Simulation summary

surface obtained from bare rutile TiO2(110) by removing 1.7 O per nm² and incorporating 2 Cl for every O lost, periodic surface cell, 1.15 nm² in area
functional: r2SCAN+rVV10
remark: a rebuilt layer, which a real surface needn't reach; sensitive to the slab's thickness
shift of the vacuum level from the unmodified surface (against the potential deep in the slab): 0.73 eV

RuO4 adsorbed on amorphous SiO2 with 4.1 F per nm², coverage 0.69 per nm², intact
functional: RPBE-D3//r2SCAN+rVV10
remark: not checked against measurements; one small patch, and a learned potential made the glass; the surface is metastable, as it has a lower form
adsorption energy (negative if bound): -0.53 eV

reduced-density amorphous InGaZnO4 (ρ = 5.24 g cm⁻³), Ga atom (bonded to 4 O and 1 H; to 4 O without the defect; 1.79 Å from the defect) at interstitial H (charge -1; as H on metal; nearest metals Ga at 1.6 Å, Ga at 1.8 Å, Ga at 2.6 Å, Zn at 2.7 Å and Zn at 3.4 Å)
functional: DFT (r2SCAN)
remark: such values missed their lab check; a learned potential made the glass; usually not the lowest form at this charge
quadrupole coupling C_Q of ⁷¹Ga: 11.5 MHz
field-gradient asymmetry η: 0.68

gaseous OsI, name: osmium monoiodide
functional: r2SCAN-D4//ωB97X-D3(BJ)
remark: not checked against measurements; includes a large, rough spin-orbit shift; an electronic state is unsure; not a one-electron transition, so may not be a spectrum's first strong band
vertical ionization energy: 8.22 eV

phosphosilicate glass with one P to eight Si (modelled as Si32P4O74), one NO molecule, at one cell's lowest site, centred 3.12 Å from the nearest atom of the undisturbed glass, closest contact O to O 3.08 Å, at rest
functional: r2SCAN+rVV10
remark: the glass is a bond-switching model; the search can miss sites where the gas takes an electron or reacts
Bader charge of the molecule: 0.00 e
share of the free molecule's spin that stays on it: 0.99
bond length in the molecule: 1.165 Å
largest displacement of an atom of the glass: 0.04 Å
strain energy of the glass: 0.00 eV

4H-carborundum, Ru interstitial defect (Ru_i), 4H phase, in the +2 charge state
functional: DFT (r2SCAN)
remark: such values missed their lab check; the frozen core may make Si's shifts 10 to 20% too large
initial-state Si 2p binding-energy shift from the perfect crystal (mean over 3 atoms 2.2 Å from the defect's centre): 1.54 eV
initial-state Si 2p binding-energy shift from the perfect crystal (mean over 3 atoms 2.6 Å from the defect's centre): 1.03 eV
initial-state Si 2p binding-energy shift from the perfect crystal (mean over 3 atoms 3.6 Å from the defect's centre): 0.73 eV

Mo(110) with half a monolayer of O adsorbed at three-fold hollows in a (2×1) pattern, surface Mo atom (bonded to 2 O and 10 Mo, and to N of the adsorbate; 1.1 Å below the adsorbate-free surface's top heavy atom; one of 2 alike) beside reacted Ta(NMe2)5 (split into C8H24N4Ta (on Mo and O) and C2H6N (on Mo)), surface coverage 0.89 nm⁻²
functional: r2SCAN on r2SCAN+rVV10 geometries
remark: other products may be lower
Bader charge of Mo (ground state): 0.83 e
Bader charge of Mo (with the core hole, counting its charge): 0.36 e
range of the initial-state Mo 3d5/2 shifts over the like atoms (highest less lowest): 0.07 eV

a Ge dangling bond (backed by three Ge) near the interface of HfO2 on Ge(001), 0.7 Å into the Ge from interface 2, the lower (001) face of Ge against HfO2, total charge 0, reaction: Ge• + H2 → Ge-H + H
functional: HSE06 + transition-state theory with a kT/h prefactor
remark: one path at one site in one model; the released atom ends up bonded, not free; an end point may not be fully relaxed; may include a change elsewhere in the stack; more than one step, with one saddle converged; not checked against measurements
log10 of the zero-point-corrected reverse rate per second (at 125 °C): 6.8
log10 of the zero-point-corrected reverse rate per second (at 400 °C): 9.5

monoclinic zirconium oxide [P21/c], F–H complex (F_O–H_i), charge 0, on the O site with 3 Zr at 2.05 to 2.16 Å, atom: Zr with 1 H at 2.01 Å, 6 O at 2.10 to 2.26 Å and 1 F at 2.20 Å, 2.0 Å from the defect
functional: PBEsol ΔSCF on r2SCAN geometries
remark: such values missed their lab check, which had only other elements
core-level Zr 3d binding-energy shift (relative to the perfect crystal): -0.09 eV

amorphous Si3N4 with 4.3 NH2 and 4.3 NH per nm², RuO4 adsorbed on a full inhibitor layer of 2,2,6,6-tetramethyl-3,5-heptanedione (enol) (bound by Hthd + NH2* → C11H19O2* + NH3; 1.7 per nm²), 1.16 nm² cell
functional: optB88-vdW//r2SCAN+rVV10
remark: not checked against measurements; its electronic state is in doubt; one patch of a glass that a learned potential made; the slab has a lower form
molecular adsorption energy (negative if bound): -0.66 eV

the aqueous cleavage of the Si-O bond of Si(CH3)2(OH)-OSiH3 (a cluster model of a low-k organosilicate) by OH⁻, 3 further explicit waters, etchant at 1 mol/L, associative path
functional: ωB97M-V/SMD//B3LYP-D4
remark: this method missed its lab check
electronic energy of the reactant complex relative to the separated reactants: -67.6 kJ/mol
electronic energy of the first transition state relative to the separated reactants (Si-O forms): -11.4 kJ/mol
electronic energy of the intermediate relative to the separated reactants (adduct): -36.5 kJ/mol
electronic energy of the second transition state relative to the separated reactants (Si-O breaks): -27.4 kJ/mol
electronic energy of the product complex relative to the separated reactants: -74.5 kJ/mol

aluminium arsenide (AlAs), vanadium incorporated on the Al sublattice, neutral defect with 2 unpaired electrons, concentration 1 × 10²⁰ cm⁻³
functional: PBEsol (partly with r2SCAN force constants) + T-matrix and Boltzmann transport
remark: the same calculation in r2SCAN missed its lab check; leaves out scattering by the defect's spin or reorientation
mean phonon-defect scattering rate from the mass change alone (0.5 THz): 0.0021 ns⁻¹
mean phonon-defect scattering rate from the mass change alone (1 THz): 0.041 ns⁻¹
mean phonon-defect scattering rate from the mass change alone (1.5 THz): 0.31 ns⁻¹
mean phonon-defect scattering rate from the mass change alone (2 THz): 2.4 ns⁻¹
mean phonon-defect scattering rate from the mass change alone (3 THz): 7.0 ns⁻¹
mean phonon-defect scattering rate from the mass change alone (4 THz): 5.4 ns⁻¹